{"formula": "ScCoIrAl", "sg": "F-43m", "xc": "r2SCAN meta-GGA", "first-neighbor distance r(Co–Al) [Å]": 2.65, "first-neighbor distance r(Sc–Co) [Å]": 2.65, "first-neighbor distance r(Sc–Ir) [Å]": 2.65}
{"formula": "Li2BaP4", "sg": "Fddd", "xc": "r2SCAN meta-GGA", "P–P nearest-neighbor distance [Å]": 2.21, "first-neighbor distance r(Li–P) [Å]": 2.60, "first-neighbor distance r(Ba–P) [Å]": 3.30}
{"formula": "GdRhAsO", "sg": "P4/nmm", "xc": "r2SCAN meta-GGA", "first-neighbor distance r(Gd–O) [Å]": 2.29, "first-neighbor distance r(Rh–As) [Å]": 2.43}
{"formula": "CsNaCdS2", "sg": "I-4m2", "xc": "r²SCAN+rVV10", "first-neighbor distance r(Cd–S) [Å]": 2.63, "first-neighbor distance r(Na–S) [Å]": 2.63, "first-neighbor distance r(Cs–S) [Å]": 3.74}
{"formula": "Ag8Zn3Al2", "sg": "C2/m", "xc": "r2SCAN meta-GGA", "first-neighbor distance r(Ag–Zn) [Å]": 2.53, "Zn–Zn nearest-neighbor distance [Å]": 2.58, "first-neighbor distance r(Ag–Al) [Å]": 2.60}
{"formula": "KW6O14(PO4)2", "sg": "Pm", "xc": "r²SCAN+U", "first-neighbor distance r(P–O) [Å]": 1.52, "first-neighbor distance r(W–O) [Å]": 1.78, "first-neighbor distance r(K–O) [Å]": 2.68}
{"formula": "YScS", "sg": "Pmmn", "xc": "r2SCAN meta-GGA", "first-neighbor distance r(Sc–S) [Å]": 2.55, "first-neighbor distance r(Y–S) [Å]": 2.71}
{"formula": "CaLa12Y3", "sg": "P4/mmm", "xc": "r2SCAN meta-GGA", "first-neighbor distance r(La–Y) [Å]": 3.73, "La–La nearest-neighbor distance [Å]": 3.75, "first-neighbor distance r(Ca–La) [Å]": 3.77}
{"formula": "CoNi2Ir3", "sg": "C2/m", "xc": "r2SCAN meta-GGA", "first-neighbor distance r(Co–Ir) [Å]": 2.59, "first-neighbor distance r(Ni–Ir) [Å]": 2.59}
{"formula": "Pr3Ag4Sn4", "sg": "Immm", "xc": "r2SCAN meta-GGA", "first-neighbor distance r(Ag–Sn) [Å]": 2.78, "first-neighbor distance r(Pr–Sn) [Å]": 3.27, "first-neighbor distance r(Pr–Ag) [Å]": 3.32}
{"formula": "Na3Pb2NbSe6", "sg": "C2/m", "xc": "r²SCAN+rVV10", "first-neighbor distance r(Nb–Se) [Å]": 2.61, "first-neighbor distance r(Na–Se) [Å]": 2.90, "first-neighbor distance r(Pb–Se) [Å]": 2.98}
{"formula": "BaSrMg2In2", "sg": "P-3m1", "xc": "r2SCAN meta-GGA", "first-neighbor distance r(Mg–In) [Å]": 3.01, "first-neighbor distance r(Sr–Mg) [Å]": 3.44, "first-neighbor distance r(Ba–In) [Å]": 3.86}
{"formula": "Ca2MgAu7", "sg": "P-4m2", "xc": "r2SCAN meta-GGA", "Au–Au nearest-neighbor distance [Å]": 2.69, "first-neighbor distance r(Mg–Au) [Å]": 2.81, "first-neighbor distance r(Ca–Au) [Å]": 3.07}
{"formula": "Mg4Pt2GaAl", "sg": "P-6m2", "xc": "r2SCAN meta-GGA", "first-neighbor distance r(Pt–Al) [Å]": 2.51, "first-neighbor distance r(Pt–Ga) [Å]": 2.51, "first-neighbor distance r(Mg–Pt) [Å]": 2.86}
{"formula": "Ca2Pt2Sn3", "sg": "C2/m", "xc": "r2SCAN meta-GGA", "first-neighbor distance r(Pt–Sn) [Å]": 2.70, "first-neighbor distance r(Ca–Pt) [Å]": 3.12}
{"formula": "HfCoAl3", "sg": "Pnma", "xc": "r2SCAN meta-GGA", "first-neighbor distance r(Co–Al) [Å]": 2.30, "first-neighbor distance r(Hf–Al) [Å]": 2.88}
{"formula": "Ba2MgPt4Ga3", "sg": "P-4m2", "xc": "r2SCAN meta-GGA", "first-neighbor distance r(Pt–Ga) [Å]": 2.56, "first-neighbor distance r(Mg–Pt) [Å]": 2.66, "first-neighbor distance r(Ba–Pt) [Å]": 3.41}
{"formula": "Hg3Nb2(SO4)F10", "sg": "Fdd2", "xc": "r²SCAN+rVV10", "first-neighbor distance r(S–O) [Å]": 1.46, "first-neighbor distance r(Nb–F) [Å]": 1.87, "first-neighbor distance r(Hg–O) [Å]": 2.27, "Hg–Hg nearest-neighbor distance [Å]": 2.57}
{"formula": "Ba2Mg(PO4)2", "sg": "P21/c", "xc": "r2SCAN meta-GGA", "first-neighbor distance r(P–O) [Å]": 1.52, "first-neighbor distance r(Mg–O) [Å]": 2.04, "first-neighbor distance r(Ba–O) [Å]": 2.64}
{"formula": "Ag3Sn", "sg": "I4/mmm", "xc": "r2SCAN meta-GGA", "Ag–Ag nearest-neighbor distance [Å]": 2.98, "first-neighbor distance r(Ag–Sn) [Å]": 2.98}
{"formula": "Sm2Pd2In", "sg": "P4/mbm", "xc": "r2SCAN meta-GGA", "Pd–Pd nearest-neighbor distance [Å]": 2.79, "first-neighbor distance r(Sm–Pd) [Å]": 2.88, "first-neighbor distance r(Pd–In) [Å]": 3.06}
{"formula": "Cs2NbBrCl6", "sg": "P-1", "xc": "r²SCAN+rVV10", "first-neighbor distance r(Nb–Cl) [Å]": 2.33, "first-neighbor distance r(Cs–Cl) [Å]": 3.53, "first-neighbor distance r(Cs–Br) [Å]": 3.61}
{"formula": "C2H20CdN6O12S2", "sg": "P-1", "xc": "r²SCAN+rVV10", "first-neighbor distance r(O–H) [Å]": 0.98, "first-neighbor distance r(N–H) [Å]": 1.01, "first-neighbor distance r(C–N) [Å]": 1.33, "first-neighbor distance r(O–S) [Å]": 1.47, "first-neighbor distance r(Cd–O) [Å]": 2.27}
{"formula": "La12MgCu5", "sg": "Immm", "xc": "r2SCAN meta-GGA", "Cu–Cu nearest-neighbor distance [Å]": 2.55, "first-neighbor distance r(La–Cu) [Å]": 2.92, "first-neighbor distance r(La–Mg) [Å]": 3.58}
{"formula": "CsCo2S2", "sg": "I4/mmm", "xc": "r2SCAN meta-GGA", "first-neighbor distance r(Co–S) [Å]": 2.34, "first-neighbor distance r(Cs–S) [Å]": 3.51}
{"formula": "Li3Cu4NiO8", "sg": "C2/m", "xc": "r²SCAN+U", "first-neighbor distance r(Cu–O) [Å]": 1.86, "first-neighbor distance r(Ni–O) [Å]": 1.89, "first-neighbor distance r(Li–O) [Å]": 2.06}
{"formula": "AcGaIO6", "sg": "P312", "xc": "r2SCAN meta-GGA", "first-neighbor distance r(Ga–O) [Å]": 1.99, "first-neighbor distance r(I–O) [Å]": 2.00, "first-neighbor distance r(Ac–O) [Å]": 2.55}
{"formula": "Na2Li2PdO4", "sg": "C2/m", "xc": "r2SCAN meta-GGA", "first-neighbor distance r(Li–O) [Å]": 1.86, "first-neighbor distance r(Pd–O) [Å]": 2.05, "first-neighbor distance r(Na–O) [Å]": 2.39}
{"formula": "ErAl", "sg": "Pbcm", "xc": "r2SCAN meta-GGA", "Al–Al nearest-neighbor distance [Å]": 2.71, "first-neighbor distance r(Er–Al) [Å]": 3.02}
{"formula": "Ca3PdPt2", "sg": "Cmmm", "xc": "r2SCAN meta-GGA", "first-neighbor distance r(Ca–Pt) [Å]": 2.97, "first-neighbor distance r(Ca–Pd) [Å]": 3.01}
{"formula": "SrCuAgGe2", "sg": "I-4m2", "xc": "r2SCAN meta-GGA", "Ge–Ge nearest-neighbor distance [Å]": 2.50, "first-neighbor distance r(Ag–Ge) [Å]": 2.58, "first-neighbor distance r(Cu–Ge) [Å]": 2.58, "first-neighbor distance r(Sr–Ge) [Å]": 3.33}
{"formula": "FrGdSe4", "sg": "P4/nbm", "xc": "r²SCAN+rVV10", "Se–Se nearest-neighbor distance [Å]": 2.40, "first-neighbor distance r(Gd–Se) [Å]": 3.00, "first-neighbor distance r(Fr–Se) [Å]": 3.75}